DFT results

r2SCAN+rVV10 run on amorphous HfO2 with 6.7 OH per nm², reaction HfCl4 → HfCl3* + Cl* at a full inhibitor layer of benzenethiol (bound by PhSH + OH* → C6H5S* + H2O; 4.2 per nm²), less one molecule per cell,, 1.19 nm² cell (remark: one patch of a glass that a learned potential made) finished: net Bader charge of the reacting O atom at the TS = -1.40 e, net Bader charge of the reacting Cl atom at the TS = -0.72 e
PBEsol on HSE06 geometries run on β-Ga2O3 (space group C2/m, monoclinic), point defect O(i), charge -1, spin 1/2, about Ci symmetry, nucleus: Ga with 4 O at 1.83 to 1.91 Å, 4.58 Å from the atom with the most spin, mean of 2 alike (remark: this charge is never the stable one) finished: ⁶⁹Ga quadrupole coupling constant = 25.5 MHz, Voronoi spin population of the atom = 0.002 electrons
HSE06//r2SCAN+rVV10 run on initially clean m-ZrO2(-111) after O → 2 Cl exchange at 5.3 O sites per nm², 1.33 nm² slab cell (remark: a rebuilt layer, which a real surface needn't reach) finished: slab VBM vs. vacuum = -8.90 eV, lowest unoccupied state of the slab, referenced to the vacuum level = -4.81 eV
r2SCAN run on InGaZnO4 in a low-density amorphous state at 5.24 g/cm³, O atom (bonded to 1 In, 1 Ga and 1 Zn at 1.77 to 2.09 Å), sample 2, generated by quenching, no defect introduced (remark: such values missed their lab check; a learned potential made the glass) finished: ¹⁷O quadrupolar coupling constant C_Q = 4.40 MHz, η_Q = 0.68
RPBE run on C54 TiSi2, Ru(Ti)–V(Ti) center, ground-state configuration along the migration path (remark: a rival form or path lies close; not checked against measurements) finished: relaxation volume = -10.0 Å^3
a collision-limit estimate on ωB97M(2)//PBE0-D3(BJ) with Lindemann falloff run on gas-phase reaction Ni(iPr-dad)2 → Ni(CH3CH(CH3)NCHCHNCHCH3)(iPr-dad) + CH3, iPr-dad: 1,4-diisopropyl-1,4-diazabutadiene (remark: not checked against measurements; a ground state's spin is unsure) finished: log10(k_max / s⁻¹) at 300 °C in 100 Pa N2, with k_max an upper bound on the rate constant = -1.5
r2SCAN run on amorphous InGaZnO_x (In/Ga/Zn molar ratio 3/1/1), O atom (bonded to 3 In and 1 Ga at 2.00 to 2.34 Å), sample 4, generated by quenching, no defect introduced (remark: such values missed their lab check; a learned potential made the glass; the sign means little, as η is near 1) finished: ¹⁷O quadrupolar coupling constant C_Q = -1.07 MHz, η_Q = 0.94
a collision-limit estimate on r2SCAN-D4//PBE0-D3(BJ) run on gas-phase reaction GeH3(NiPr2) → GeH3 + NiPr2 (remark: not checked against measurements) finished: upper bound on log10(k∞/s⁻¹) at 200 °C = -9.3, upper bound on log10(k∞/s⁻¹) at 300 °C = -4.4, upper bound on log10(k∞/s⁻¹) at 400 °C = -1.0
RPBE//rev-vdW-DF2 run on surface reaction CH2C(CH)CH2(a) → CH2C(C)CH2(a) + H(a) on the N termination of ε-TaN(10-11) (remark: not checked against measurements) finished: ΔE of reaction with adsorbates at infinite separation = -0.29 eV
PBEsol + Boltzmann transport with a constant mean free path run on PdBaAs (space group P-6m2, hexagonal), at the r2SCAN equilibrium geometry (remark: not checked against measurements; without dispersion, so weakly bound layers or chains may lie too far apart) finished: orbital MR (B ⊥ I, Bλ = 100 T nm, three-axis average) = 0.19 %, orbital MR (B ⊥ I, Bλ = 1000 T nm, three-axis average) = 12 %, orbital contribution to the longitudinal magnetoresistance at Bλ = 100 T nm, averaged over x, y and z = 0.091 %, orbital contribution to the longitudinal magnetoresistance at Bλ = 1000 T nm, averaged over x, y and z = 2.9 %
LAK ΔSCF on r2SCAN geometries run on glassy In2O3, In atom (neighbours O at 2.07, 2.07, 2.15, 2.15 and 2.29 Å; nearest metal In at 3.24 Å; 2.43 Å from the defect) at an O vacancy (charge +2; the missing O was bonded to 3 In; nearest metals In at 2.4 Å, In at 2.6 Å, In at 2.8 Å, In at 3.8 Å and In at 3.9 Å) (remark: not checked against measurements; a learned potential made the glass; without the cell's charged background, about 0.2 eV higher per unit of positive charge) finished: XPS chemical shift ΔE_b of the In 3d level relative to its mean in the defect-free film = 0.29 eV
LC-ωPBE-D3(BJ)/SMD//B3LYP-D4 run on the aqueous cleavage of the W-O bond of WO2(OH)-OWO2OH (a cluster model of WO3) by HF, 3 further explicit waters, etchant at 1 mol/L, a path on which the metal first binds the new group (remark: this method missed its lab check; includes the metal's uptake of water; the metal may hold too few waters; forms with a further bridge, which can be much lower, were left out) finished: complexation free energy at 25 °C (reactant complex minus separated reactants) = -15.5 kJ/mol, Gibbs free energy of the intermediate (bond intact, new non-water ligand on the metal) relative to the separated reactants at 25 °C = -51.4 kJ/mol, free energy of the second transition state (W–O bond breaking) relative to the isolated reactants at 25 °C = -5.5 kJ/mol, G_rel of the product complex (25 °C, reference: infinitely separated reactants) = -10.8 kJ/mol
scalar-relativistic ωB97M-V run on two-atom system of uncharged Sn and Te in free space, lowest electronic state found, relative to the separated-atom limit (remark: not checked against measurements) finished: energy relative to the separated atoms at R = 1.4 Å = 53.41 eV, energy relative to the separated atoms at R = 1.5 Å = 34.94 eV, energy relative to the separated atoms at R = 1.6 Å = 22.36 eV, energy relative to the separated atoms at R = 1.8 Å = 7.584 eV, energy relative to the separated atoms at R = 2 Å = 0.510 eV, energy relative to the separated atoms at R = 2.2 Å = -2.613 eV
r2SCAN run on Co2MoB4 (space group Immm, orthorhombic), r2SCAN-relaxed structure, a < b < c finished: specific Sharvin conductance, (111) plane = 0.572 ×10¹⁵ S/m²
ωB97M-V//PBE0-D3(BJ) run on gas-phase reaction Zr(NMe2)3(StBu) → Zr(NMe2)3 + StBu (remark: not checked against measurements) finished: bond dissociation enthalpy at 298 K = 381.9 kJ/mol, Gibbs free energy of reaction at 298 K and 1 bar = 327 kJ/mol, Gibbs free energy of reaction at 500 K and 1 bar = 287 kJ/mol, Gibbs free energy of reaction at 700 K and 1 bar = 247 kJ/mol
HSE06-D3(BJ)//r2SCAN+rVV10 run on Si(111):CH3 (one CH3 bound to each first-layer Si), etch step (*Si)3Si(CH3) + HF(g) + H2O(g) → (*Si)2SiF(CH3) + *SiH + H2O(g) (HF breaking the Si-Si back bond, with H2O as the proton's relay), A_cell = 1.15 nm² (remark: its k-points omit Γ, so the gap may be too wide) finished: E_LUMO − E_vac of the slab (after the step, any gaseous product desorbed) = -2.63 eV